We ran DFT (LDA) on a (111)-oriented BaTiO3/BaSnO3 perovskite superlattice (1:1 cation layers per repeat, no external stress) (remark: not checked against measurements) and found that its ΔE vs. 0.5 BaTiO3 (perovskite) + 0.5 BaSnO3 (perovskite) is -45.1 meV per formula unit.